crystal; space group; functional; volume [Å^3/atom]
Ga₂AlAs₂Sb; P3m1, no. 156; r2SCAN+rVV10; 24.6